When Pd$_6$GaSb$_2$ [P$\bar{6}$2m, hexagonal] is calculated with DFT-r2SCAN, the Pd–Ga nearest-neighbor distance is 2.53 Å and the Pd–Sb nearest-neighbor distance is 2.64 Å.
We ran DFT-r2SCAN on CaHf5N6 [C2/m] and found that its Hf–N nearest-neighbor distance is 2.22 Å and its Ca–N nearest-neighbor distance is 2.34 Å.
We ran r2SCAN+rVV10 on BaCaMgCl6 [P-31c] and found that its Mg–Cl nearest-neighbor distance is 2.51 Å, its Ca–Cl nearest-neighbor distance is 2.71 Å and its Ba–Cl nearest-neighbor distance is 3.07 Å.
We ran DFT-r2SCAN on Y$_4$Sc$_5$ [Fmmm, orthorhombic] and found that its closest Sc–Sc contact distance is 3.26 Å and its Y–Sc nearest-neighbor distance is 3.27 Å.
When CuMn3Cl8 [C2/m] is calculated with r2SCAN+U+rVV10, the Cu–Cl nearest-neighbor distance is 2.29 Å and the Mn–Cl nearest-neighbor distance is 2.50 Å.
We ran DFT-r2SCAN on BaIrPdGe$_2$ [I$\bar{4}$m2, tetragonal] and found that its Ir–Ge nearest-neighbor distance is 2.47 Å, its Pd–Ge nearest-neighbor distance is 2.47 Å and its Ba–Ge nearest-neighbor distance is 3.48 Å.
We ran DFT-r2SCAN on Pt$_2$SnSb$_3$ [Pm, monoclinic] and found that its Pt–Sb nearest-neighbor distance is 2.65 Å and its Pt–Sn nearest-neighbor distance is 2.68 Å.
When L21 HoCu2In is calculated with DFT-r2SCAN, the Cu–In nearest-neighbor distance is 2.84 Å and the Ho–Cu nearest-neighbor distance is 2.84 Å.
We ran r2SCAN+rVV10 on AcSiBr [R$\bar{3}$m, rhombohedral] and found that its closest Si–Si contact distance is 2.48 Å and its Ac–Br nearest-neighbor distance is 3.17 Å.
When Hf$_2$TiNi$_4$As$_4$ [Pm, monoclinic] is calculated with DFT-r2SCAN, the Ni–As nearest-neighbor distance is 2.36 Å, the Ti–As nearest-neighbor distance is 2.49 Å and the Hf–As nearest-neighbor distance is 2.71 Å.
We ran DFT-r2SCAN on Na$_2$(SH)(SeH) [Pmc2$_1$, orthorhombic] and found that its H–S nearest-neighbor distance is 1.35 Å, its H–Se nearest-neighbor distance is 1.47 Å and its Na–S nearest-neighbor distance is 2.81 Å.
When NpHCl$_5$ [C2/c, monoclinic] is calculated with r2SCAN+rVV10, the H–Cl nearest-neighbor distance is 1.56 Å and the Np–Cl nearest-neighbor distance is 2.49 Å.